DFT results

Calculations on dreyerite (bismuth orthovanadate) with r2SCAN meta-GGA yield an elastic stiffness constant C44 of 36.98 GPa, a Poisson's ratio (Voigt–Reuss–Hill average) of 0.364, a polycrystalline longitudinal sound velocity of 5.308 km s⁻¹, a vt (polycrystal) of 2.457 km s⁻¹ and an elastic Debye temperature θD of 339.0 K.

With MACE-MPA-0 (machine-learned potential), we obtain for LaY2Cu (space group P4/mmm) an elastic stiffness constant C44 of 29.84 GPa, a Poisson's ratio (Voigt–Reuss–Hill average) of 0.259, a polycrystalline longitudinal sound velocity of 3.804 km s⁻¹, a vt (polycrystal) of 2.169 km s⁻¹ and an elastic Debye temperature θD of 236.6 K.

Calculations on Pt2NiCu5 (space group P-4m2) with PET-OMat-S (machine-learned potential) yield an elastic stiffness constant C44 of 93.90 GPa and a Poisson's ratio (Voigt–Reuss–Hill average) of 0.341.

Calculations on Cu2HgSiS4 (space group I-42m) with PET-OMAD-S (machine-learned potential) yield an elastic stiffness constant C44 of 36.55 GPa, a maximum phonon frequency at Γ (simulation cell) of 502.5 cm-1, a Poisson's ratio (Voigt–Reuss–Hill average) of 0.347, a polycrystalline longitudinal sound velocity of 4.689 km s⁻¹, a vt (polycrystal) of 2.271 km s⁻¹ and an elastic Debye temperature θD of 286.0 K.